monoclinic HfO2 [P2_1/c], defect pair of a magnesium dopant on a hafnium site and a carbon dopant on an oxygen site, charge +1, spin 1/2, on the O site with 3 Hf at a mean 2.08 Å, about C1 symmetry, nucleus: Hf with 7 O at 2.01 to 2.27 Å and 1 C at 2.66 Å, 2.66 Å from the atom with the most spin by HSE06 hybrid DFT (remark: the isotropic part lacks core polarization) → hafnium-177 hyperfine interaction tensor eigenvalue closest to zero 20.4 MHz, intermediate-magnitude principal value of the ¹⁷⁷Hf hyperfine tensor 22.1 MHz, largest-magnitude principal value of the ¹⁷⁷Hf hyperfine tensor 24.8 MHz
alpha-quartz SiO2 [P3221], Hf on Si's site next to interstitial Na, charge 0, spin 1/2, about C1 symmetry, nucleus: Hf with 4 O at 1.95 to 2.03 Å, part of the defect and with the most spin by HSE06 hybrid DFT (remark: hardly checked against measurements for such a metal; this charge is never the stable one; the orbital term is left out, and may be large; the isotropic part lacks core polarization) → hafnium-177 hyperfine interaction tensor eigenvalue closest to zero 647 MHz, intermediate-magnitude principal value of the ¹⁷⁷Hf hyperfine tensor 653 MHz, largest-magnitude principal value of the ¹⁷⁷Hf hyperfine tensor 663 MHz
tetragonal HfSiO4 [I4_1/amd], defect pair of a phosphorus dopant on a silicon site and a lanthanum dopant on a hafnium site, charge +1, spin 1/2, about C2v symmetry, nucleus: Hf with 8 O at 2.08 to 2.34 Å, 2.15 Å from the atom with the most spin, mean of 2 alike by HSE06 hybrid DFT (remark: the isotropic part lacks core polarization) → hafnium-177 hyperfine interaction tensor eigenvalue closest to zero -9.76 MHz, intermediate-magnitude principal value of the ¹⁷⁷Hf hyperfine tensor -17.0 MHz, largest-magnitude principal value of the ¹⁷⁷Hf hyperfine tensor -18.7 MHz